the As_Si substitutional defect at the (101) twin boundary in MnP-type NiSi (area per solute atom of 1.01 nm²) was studied in DFT-PBEsol (remark: not checked against measurements), where its min E$_{seg}$ vs. substitutional solute in bulk NiSi (E$_{seg}$ < 0: segregation favored) equals -0.24 eV.